First-principles data

[HSE] Ti₂WSi₂ in P4/mbm, No. 127, neutral Ti monovacancy, cell size N_atoms = 30: electronic DOS in a window of about ±0.4 eV centered on the Fermi energy = 0.345 states/eV per atom
[GGA-PBEsol] TiSi₂ in P3₂12, No. 153, Sn replacing Ti, sublattice concentration 1/9: electronic DOS in a window of about ±0.4 eV centered on the Fermi energy = 0.394 states/eV per atom
[r²SCAN] TaIr in Pmma, No. 51, Bi replacing Ir (site 2 of 2), sublattice concentration 1/12: electronic DOS in a window of about ±0.4 eV centered on the Fermi energy = 0.682 states/eV per atom
[N12] CaCu₃PdZn₂ in Fmm2, No. 42: electronic DOS in a window of about ±0.4 eV centered on the Fermi energy = 0.344 states/eV per atom, formation energy referenced to the I4/mmm phases of CaCu₄Zn₂ and CaPd₄Zn₂ = -30.73 meV atom⁻¹
[r²SCAN] ScHfPd6 in P63/mmc, neutral Sc-on-Pd antisite (site 2 of 2), 32-atom cell: electronic DOS in a window of about ±0.4 eV centered on the Fermi energy = 0.300 states/eV per atom
[r²SCAN+SOC] ordered In₂.₅Ga₀.₅S₄ in I4̄, No. 82, neutral interstitial H atom, cell size N_atoms = 28: electronic DOS in a window of about ±0.4 eV centered on the Fermi energy = 0.217 states/eV per atom
[GGA-PBEsol] Zr₆NO₂ in Pnnm, No. 58, neutral native N interstitial, cell size N_atoms = 36: electronic DOS in a window of about ±0.4 eV centered on the Fermi energy = 0.554 states/eV per atom
[r²SCAN] Ti₅Si₄ in P4₁2₁2, No. 92, As replacing Si (site 2 of 2), sublattice concentration 1/16: electronic DOS in a window of about ±0.4 eV centered on the Fermi energy = 0.571 states/eV per atom
[DFT-LDA] TiNi₄Cu in F4̄3m, No. 216, Fe replacing Cu, sublattice concentration 1/4: electronic DOS in a window of about ±0.4 eV centered on the Fermi energy = 0.913 states/eV per atom, spin polarisation near the Fermi level = -21.78 %, total spin moment per cell = 3.551 Bohr magnetons, largest local spin magnetic moment μ_spin = 2.674 Bohr magnetons
[GAM] Co3NiP4 in Pm (remark: doubtful: it relaxed to a cell whose proportions differ from the given one's by over 8%): electronic DOS in a window of about ±0.4 eV centered on the Fermi energy = 0.528 states/eV per atom
[rev-vdW-DF2] RbCuTe₃ in C2/c, No. 15, Pd replacing Cu, sublattice concentration 1/6: electronic DOS in a window of about ±0.4 eV centered on the Fermi energy = 0.403 states/eV per atom
[GGA-PBEsol] HfCr₆P₄ in P6̄m2, No. 187, As replacing P (6-fold site), sublattice concentration 1/12 (remark: doubtful): electronic DOS in a window of about ±0.4 eV centered on the Fermi energy = 0.887 states/eV per atom, spin polarisation near the Fermi level = 5.19 %, total spin moment per cell = 1.486 Bohr magnetons, largest local spin magnetic moment μ_spin = 1.075 Bohr magnetons
[GAM] Cu₅AgZnO₈ in Immm, No. 71: electronic DOS in a window of about ±0.4 eV centered on the Fermi energy = 0.526 states/eV per atom
[r²SCAN] VRuPtNi in Pmmm, No. 47, Ti replacing vanadium, sublattice concentration 1/8: electronic DOS in a window of about ±0.4 eV centered on the Fermi energy = 0.860 states/eV per atom
[r²SCAN] ordered Hf₀.₂₅Ti₀.₇₅Ge₀.₅Si₁.₅ in C2, No. 5, Al replacing Ge (10-fold site), sublattice concentration 1/6: electronic DOS in a window of about ±0.4 eV centered on the Fermi energy = 0.351 states/eV per atom
[optB86b-vdW] SiTe in R3̄m, No. 166, Al replacing Si, sublattice concentration 1/14: electronic DOS in a window of about ±0.4 eV centered on the Fermi energy = 0.116 states/eV per atom
[HSE] Ca₅Pb₃ in P6₃/mcm, No. 193, In replacing Pb, sublattice concentration 1/12: electronic DOS in a window of about ±0.4 eV centered on the Fermi energy = 0.425 states/eV per atom
[optB88-vdW] YNb₂Pd₉ in P4/mmm, No. 123, neutral Nb on the Pd site (site 3 of 4), cell size N_atoms = 24: electronic DOS in a window of about ±0.4 eV centered on the Fermi energy = 0.539 states/eV per atom
[BEEF-vdW] La₂Pt₄CuSi₃ in C222, No. 21, Zn replacing Pt (site 1 of 3), sublattice concentration 1/12: electronic DOS in a window of about ±0.4 eV centered on the Fermi energy = 0.492 states/eV per atom
[r²SCAN+SOC] Cu2GaAl3 in P-4m2 (remark: doubtful): electronic DOS in a window of about ±0.4 eV centered on the Fermi energy = 0.293 states/eV per atom
[MS-PBEl] HfZrAsP in P-3m1, Ti substituting for Hf, 1 in 8: electronic DOS in a window of about ±0.4 eV centered on the Fermi energy = 0.276 states/eV per atom
[BEEF-vdW] Ti₄Ir₃ in P6₃/m, No. 176, neutral interstitial C atom, cell size N_atoms = 28: electronic DOS in a window of about ±0.4 eV centered on the Fermi energy = 0.755 states/eV per atom
[r²SCAN+SOC] Ta₂PdC in R3̄m, No. 166, neutral Ta monovacancy, cell size N_atoms = 28: electronic DOS in a window of about ±0.4 eV centered on the Fermi energy = 0.490 states/eV per atom
[GGA-PBEsol] MnFe₃Ni₄ in P2/m, No. 10, neutral Fe monovacancy (next to 3 Fe, 1 Mn and 8 Ni), cell size N_atoms = 32 (remark: doubtful): electronic DOS in a window of about ±0.4 eV centered on the Fermi energy = 0.998 states/eV per atom, spin polarisation near the Fermi level = -13.85 %, total spin moment per cell = 42.67 Bohr magnetons, largest local spin magnetic moment μ_spin = 3.110 Bohr magnetons
[optB86b-vdW] YRuIrSi₂ in I4̄m2, No. 119, Pd replacing Ru, x_Pd = 20%: electronic DOS in a window of about ±0.4 eV centered on the Fermi energy = 0.366 states/eV per atom
[BEEF-vdW] Sc₅Pd₂As in Fmmm, No. 69, neutral As on the Pd site, cell size N_atoms = 32: electronic DOS in a window of about ±0.4 eV centered on the Fermi energy = 1.024 states/eV per atom
[r²SCAN] NbV₂ in P6₃/mmc, No. 194, Ti replacing vanadium (6-fold site), sublattice concentration 1/24: electronic DOS in a window of about ±0.4 eV centered on the Fermi energy = 1.058 states/eV per atom
[HSE] LaYGe₃ in C2/c, No. 15, Sr replacing Y, sublattice concentration 1/6: electronic DOS in a window of about ±0.4 eV centered on the Fermi energy = 0.407 states/eV per atom
[rev-vdW-DF2] Hf₅AlSn₂ in C2/c, No. 15, Ti replacing Hf (15-fold site), sublattice concentration 1/20: electronic DOS in a window of about ±0.4 eV centered on the Fermi energy = 0.833 states/eV per atom
[r²SCAN] V₃Te in Pm3̄n, No. 223, Fe replacing vanadium, sublattice concentration 1/24: electronic DOS in a window of about ±0.4 eV centered on the Fermi energy = 0.659 states/eV per atom, spin polarisation near the Fermi level = 3.65 %, total spin moment per cell = 2.364 Bohr magnetons, largest local spin magnetic moment μ_spin = 2.542 Bohr magnetons
[HSE] AgInSe2 in R-3m, Zn substituting for Ag, 1 in 7: electronic DOS in a window of about ±0.4 eV centered on the Fermi energy = 0.075 states/eV per atom
[GGA-PBEsol] Y3Au2Zn3 in Cmcm: electronic DOS in a window of about ±0.4 eV centered on the Fermi energy = 0.769 states/eV per atom, polycrystalline shear modulus in the Voigt-Reuss-Hill approximation = 22.17 GPa, modulus of elasticity (Hill average) = 61.13 GPa, polycrystalline Poisson's ratio ν (Hill average) = 0.379, aggregate compressional wave velocity VP = 3.633 km/s, polycrystalline shear wave velocity = 1.604 km/s